Computed values

According to r2SCAN, the (110) surface of Hf4ZrCo5 (space group P4/mmm) (6.6 Å film) (remark: doubtful) has a magnetization M of 0.21 μB per atom.
According to PBEsol, a (11-20)-oriented Cr₂GaN surface (space group R3m, rhombohedral) (film 5.7 angstroms in thickness) has a magnetization M of 0.65 μB per atom.